Computed values

rhombohedral ScB5N6 in No. 155 (at 1 GPa) was studied in PBE+D3(BJ), where its hole mass (harmonic mean over directions) equals 2.656 m_e.
Within HSE06@PBE, orthorhombic AlB3N4 in No. 25 is found to have a calculated band gap of 3.94 eV.